Computed values

Within HISS, chalcopyrite AgFeSe₂ is found to have a min. optical phonon freq. at Γ (imag. as negative) of 34.89 1/cm.
Within MACE-MPA-0+D3(BJ) (machine-learned potential), As₂S₂Se (R3m) is found to have a min. optical phonon freq. at Γ (imag. as negative) of 70.98 1/cm.
Within PET-OMAD-S+D3(BJ) (machine-learned potential), ScVO4 (Cmcm) is found to have a min. optical phonon freq. at Γ (imag. as negative) of 135.8 1/cm, an orientation-averaged phonon thermal conductivity at 300 K of 8.658 W m⁻¹ K⁻¹ and an average κ_L at 300 K (isotopically pure) of 8.666 W m⁻¹ K⁻¹.
V3Pd2 (I4/mmm) (on the lattice of V3Au2) was studied in GGA-PBEsol, where its min. optical phonon freq. at Γ (imag. as negative) equals 88.15 1/cm.
Within MACE-MPA-0 (machine-learned potential), TaRuAgCu (Pmmm) is found to have a min. optical phonon freq. at Γ (imag. as negative) of 77.89 1/cm.
YClBr₂ (C2/m) (+2.25% biaxial (001) strain at constant perpendicular cell length) was studied in HSE06+D3, where its min. optical phonon freq. at Γ (imag. as negative) equals 36.54 1/cm.
Zn₂HgAsI₃ (Pm) (+2.4% biaxial (010) strain at constant perpendicular cell length) was studied in GGA-PBEsol, where its min. optical phonon freq. at Γ (imag. as negative) equals 23.95 1/cm.
CdZnGeSe₄ (I4̄) was studied in PET-MAD-S 1.6+D3(BJ) (machine-learned potential), where its min. optical phonon freq. at Γ (imag. as negative) equals 64.25 1/cm.
ZrRuNiGa (F4̄3m) was studied in MACE-MPA-0 (machine-learned potential), where its min. optical phonon freq. at Γ (imag. as negative) equals 154.4 1/cm.
half-Heusler MnCoTe (uniaxially strained by +3% along [111], zero transverse strain) was studied in GGA-PBEsol, where its min. optical phonon freq. at Γ (imag. as negative) equals 171.3 1/cm.
Within LDA, NiAlGe (F-43m) (at 8 GPa) is found to have a min. optical phonon freq. at Γ (imag. as negative) of 235.2 1/cm.
Within SevenNet-0+D3(BJ) (machine-learned potential), K₂La₂SSe₃ (P3m1) is found to have a min. optical phonon freq. at Γ (imag. as negative) of 32.77 1/cm.
TeS₂ (P4₁2₁2) was studied in GGA-PBEsol, where its min. optical phonon freq. at Γ (imag. as negative) equals 49.12 1/cm.
Within BEEF-vdW, Ti₃Au (P4/mmm) (+2% biaxial (001) strain at constant perpendicular cell length) is found to have a min. optical phonon freq. at Γ (imag. as negative) of 91.67 1/cm.
Within SevenNet-0 (machine-learned potential), Pd₃In (Pm3̄m) is found to have a min. optical phonon freq. at Γ (imag. as negative) of 103.0 1/cm.
Within HSE, Cu₂ZnBr₄ (P4̄2m) (at p = 3 GPa) is found to have a min. optical phonon freq. at Γ (imag. as negative) of 44.79 1/cm.
Within r²SCAN, RuIn3 (P42/mnm) (-1% biaxial strain in the (110) plane) is found to have a min. optical phonon freq. at Γ (imag. as negative) of 49.47 1/cm.
Within HSE, Sr2CuO3 (Immm) (+2% uniaxial strain along [001]) is found to have a min. optical phonon freq. at Γ (imag. as negative) of 113.3 1/cm.
Within GGA-PBEsol, Cu2ZnSnS2Se2 (Fmm2) is found to have a min. optical phonon freq. at Γ (imag. as negative) of 60.61 1/cm, an orientation-averaged phonon thermal conductivity at 300 K of 8.511 W m⁻¹ K⁻¹ and an average κ_L at 300 K (isotopically pure) of 8.655 W m⁻¹ K⁻¹.
RbHI2 (I4/mcm) was studied in SevenNet-0 (machine-learned potential), where its min. optical phonon freq. at Γ (imag. as negative) equals -872.5 1/cm.
Within HSE, WNi (Pmma) is found to have a min. optical phonon freq. at Γ (imag. as negative) of 44.88 1/cm.
Within GGA-PBEsol, CuZnAs (P63mc) (+2.4% biaxial strain in the (11-20) plane, other dimensions held) is found to have a min. optical phonon freq. at Γ (imag. as negative) of 34.40 1/cm.
ZnCd3Te4 (P3m1) was studied in PET-OMAD-S+D3(BJ) (machine-learned potential), where its min. optical phonon freq. at Γ (imag. as negative) equals 22.58 1/cm.
Ca₂LaTaO₆ (R3̄) was studied in CAM-B3LYP, where its min. optical phonon freq. at Γ (imag. as negative) equals 127.7 1/cm.
Within GGA-PBEsol, CdMoN2 (P63/mmc) is found to have a min. optical phonon freq. at Γ (imag. as negative) of 37.99 1/cm.
AuNi3 (Pm-3m) was studied in r²SCAN, where its min. optical phonon freq. at Γ (imag. as negative) equals 123.6 1/cm.
CdAl₂SeTe₃ (P1) was studied in PET-OMat-S (machine-learned potential), where its min. optical phonon freq. at Γ (imag. as negative) equals 50.55 1/cm.
Within MACE-MPA-0+D3(BJ) (machine-learned potential), CsKS (F-43m) is found to have a min. optical phonon freq. at Γ (imag. as negative) of 90.27 1/cm.
Within r2SCAN+D3(BJ), Lu2PbI2 (R-3m) (-0.75% biaxial strain in the (0001) plane) is found to have a min. optical phonon freq. at Γ (imag. as negative) of 56.16 1/cm.
Within r2SCAN+D3(BJ), N₃Cl (Cmc2₁) (at p = 4 GPa) is found to have a min. optical phonon freq. at Γ (imag. as negative) of 93.49 1/cm.
Within GGA-PBEsol, Hf2V3Co (R-3m) (+2% uniaxial strain along [11-20]) is found to have a min. optical phonon freq. at Γ (imag. as negative) of 104.5 1/cm.
HgInGaTe4 (I-4) was studied in GGA-PBEsol, where its min. optical phonon freq. at Γ (imag. as negative) equals 40.01 1/cm.